First-principles data

Crystal, Symmetry, System, Theory, Remark, Result
the reaction O2* → 2 O* on Ru(0001) precovered with 1.3 (Cp) per nm², -, 1.59 nm² cell, RPBE//rev-vdW-DF2, any barrier to entering the layer is left out, transition-state energy relative to the gas-phase reactant -1.55 eV
Hf(NH)* → HfN* + H* on the Hf/N-terminated HfN(100) surface, -, -, RPBE//rev-vdW-DF2, "the program warned about an electronic state; the barrier may be too low, as DFT didn't follow the whole path", "ETS − EIS, with the adsorbed reactant as initial state 0.94 eV"
pair of neutral Li atoms in vacuum, -, "collision treated classically, repulsive wall only, lowest state found, as a function of relative translational energy", scalar-relativistic MP2, "not checked against measurements; less sure, as one determinant describes the pair poorly", transport cross section at 100 eV 0.607 Å²; transport cross section at 300 eV 0.213 Å²; transport cross section at 1000 eV 0.0491 Å²
Ga₂O₃ (amorphous), -, "O atom (bonded to 3 Ga; 2.64 Å from the defect) at an O vacancy holding one H (charge -1; as H on metal; the missing O was bonded to 3 Ga; nearest metals Ga at 1.7 Å, Ga at 1.8 Å, Ga at 2.5 Å, Ga at 3.0 Å and Ga at 3.7 Å)", r2SCAN, "such values missed their lab check; a learned potential made the glass; metals trap two of the electrons, and in HSE06 such forms are almost never as stable as charge +1", ¹⁷O quadrupolar coupling constant C_Q 6.87 MHz; quadrupolar asymmetry 0.31
the reaction CHCHC* → C2H2* + C* on Si-terminated C54-TiSi2(111), -, -, r²SCAN+rVV10//rev-vdW-DF2, not checked against measurements; the surface itself rearranges, "surface reaction energy ΔE, each adsorbate in its own cell -0.03 eV"
HF₂⁻-induced Si–Si bond breaking in SiH(OSiH₃)₂–SiH₃ in water (cluster model for native silicon oxide), -, "3 added explicit waters, c(etchant) = 1 mol/L, along the associative path", ωB97M-V/C-PCM//B3LYP-D4, "this method missed its lab check; the change with temperature is unreliable; rough, as its top isn't a saddle", per-bond log10 TST rate (rate in s⁻¹) for 1 M etchant at T = 80 °C 2.0
reaction Mo((CH3)3CN)2(N(CH3)2)2(NH2)* + H* → Mo((CH3)3CN)2(N(CH3)2)(NH2)* + HN(CH3)2* on Mo/N-terminated β-Mo2N(001), -, -, rev-vdW-DF2, -, "Mo-N separation at the saddle point for the dissociating bond 3.53 Å; N–H distance in the transition state, forming bond 1.45 Å; ν_imag of the transition state (magnitude, slab frozen) 1247 1/cm; Bader charge on the adsorbate in the transition state (net) -1.51 e; ΔZPE‡ (forward) -0.01 eV"
tetragonal LuPd₂Si₂, I4/mmm, DFT-r2SCAN optimised crystal structure, HSE06 + Boltzmann transport with a constant mean free path, not checked against measurements, "[ρ(B) − ρ(0)]/ρ(0) (orbital, B ⊥ J, mean of three axes, Bλ = 100 T nm) 0.69 %; [ρ(B) − ρ(0)]/ρ(0) (orbital, B ⊥ J, mean of three axes, Bλ = 1000 T nm) 25 %; longitudinal orbital magnetoresistance Δρ/ρ at Bℓ = 100 T nm, averaged over three axes 0.34 %; longitudinal orbital magnetoresistance Δρ/ρ at Bℓ = 1000 T nm, averaged over three axes 13 %"